Calculated properties

We ran MACE-MPA-0 (machine-learned potential) on VMoN2 in Pmma and found that its ΔEf is -0.65 eV per atom.